First-principles data

We ran DFT-r2SCAN on the (01-12) facet of calcite-type scandium borate (outermost layer half a layer of O, subsurface half a layer of BO, half a layer of O and Sc, from the bulk band edges) and found that its ionization potential is 8.3 eV. When the (100) facet of BaRbS4Ta in Pnma (outermost layer S (out of BaS), subsurface Ba, from the bulk band edges) is calculated with DFT-HSE06, the ionization potential is 5.1 eV. When the (110) facet of cubic boron arsenide in F-43m (outermost layer BAs, subsurface BAs, from the bulk band edges) is calculated with DFT-HSE06, the ionization potential is 5.5 eV. When the (001) facet of InS6Sb3 in P21/m (outermost layer S, subsurface Sb and S, from the bulk band edges) is calculated with DFT-HSE06, the ionization potential is 6.0 eV. When the (11-20) facet of CuEr3S7Si in P63 (outermost layer Er, subsurface ErS, from the bulk band edges) is calculated with DFT-HSE06 (remark: 4f levels left out), the ionization potential is 5.1 eV. When the (001) facet of AgO8RuS2 in C2/m (outermost layer half a layer of Ag, subsurface O, from the bulk band edges) is calculated with DFT-r2SCAN, the ionization potential is 4.9 eV. When the (010) facet of copper(II) hexafluoroantimonate in P-1 (outermost layer half a layer of Cu, subsurface 6 F, from the bulk band edges) is calculated with DFT-HSE06, the ionization potential is 11.3 eV. We ran DFT-HSE06 on the (010) facet of BaPdS2 in Cmcm (outermost layer Ba, subsurface 2 S, from the bulk band edges) and found that its ionization potential is 4.1 eV. We ran DFT-HSE06 on the (100) facet of C3H4KN7O in P21 (outermost layer half a layer of N, subsurface N, K, half a layer of N and N, from the bulk band edges) and found that its ionization potential is 6.5 eV. We ran DFT-r2SCAN on the (001) surface of BiZn2VO6 in P-1 (ending in O (out of VO2) over VO (out of VO2) and O, from the bulk band edges) and found that its ionization potential is 7.9 eV. We ran r²SCAN+U on the (001) facet of orthorhombic bismuth chromite (outermost layer 2 O, subsurface O, from the bulk band edges) and found that its ionization potential is 4.6 eV. We ran DFT-r2SCAN on the (211) facet of N12P6TeZn4 in I-43m (outermost layer half a layer of N, subsurface 2 P, from the bulk band edges) and found that its ionization potential is 7.0 eV. When the (02-21) surface of C8H2Mn2O6 in R-3 (ending in half a plane of O over O, half a plane of O, C, H, Mn, HO, Mn, HC, O, C, C2O2, 2 C, MnC, C, O, CO, 2 C, 2 C, CO, O, C, MnC, 2 C, C2O2, C, O, HC, Mn, HO, Mn, H, C, 2 O, O, O, 2 O and C, from the bulk band edges) is calculated with r²SCAN+rVV10, the ionization potential is 5.8 eV. We ran r²SCAN+rVV10 on the (100) facet of Ga4MgMnSe8 in P-4 (outermost layer Se, subsurface half a layer of Se and MnGa2, from the bulk band edges) and found that its ionization potential is 6.7 eV. We ran DFT-HSE06 on the (11-20) facet of barium dodecahydro-closo-dodecaborate in P31c (outermost layer half a layer of H, subsurface half a layer of H, half a layer of H, B, BH, B, half a layer of H and B, from the bulk band edges) and found that its ionization potential is 8.4 eV. When the (001) facet of MoO5P in P4/n (outermost layer O, subsurface Mo and 4 O, from the bulk band edges) is calculated with DFT-HSE06, the ionization potential is 7.5 eV. When the (11-20) facet of BiFeMnO6Sr in R3 (outermost layer 2 O, subsurface O, from the bulk band edges) is calculated with DFT-HSE06, the ionization potential is 7.0 eV. When the (010) facet of AuLi3S2 in Ibam (outermost layer Li, subsurface S, from the bulk band edges) is calculated with DFT-r2SCAN, the ionization potential is 4.1 eV. When the (010) surface of BaMg2Se3 in Immm (ending in BaMg2Se3 over BaMg2Se3, from the bulk band edges) is calculated with DFT-HSE06, the ionization potential is 5.3 eV. When the (100) facet of Se5Sn in C2/m (outermost layer 2 Se, subsurface SnSe, from the bulk band edges) is calculated with r²SCAN+rVV10, the ionization potential is 5.9 eV. We ran DFT-HSE06 on the (001) facet of CuDyO8W2 in P-1 (outermost layer half a layer of Cu, subsurface O, from the bulk band edges) (remark: 4f levels left out) and found that its ionization potential is 6.9 eV. When the (100) surface of Ba2Gd2O5 in P4mm (ending in Gd2O3 over Ba2O2, from the bulk band edges) is calculated with DFT-HSE06, the ionization potential is 4.8 eV. When the (10-11) surface of MnPSe3 in R-3 (ending in P over Se, from the bulk band edges) is calculated with DFT-HSE06, the ionization potential is 6.3 eV. When the (101) surface of BeSnSb2 in I-42d (ending in half a plane of Sb over Sn, from the bulk band edges) is calculated with DFT-HSE06, the ionization potential is 4.6 eV.